| compound | symmetry | method | ΔEf [eV per atom] |
|---|---|---|---|
| Sc2ZrFe3Ge3 | Pnma | DFT-r2SCAN | -0.59 |
| Fe5AsN4 | Pmm2 | r2SCAN+rVV10 | -0.12 |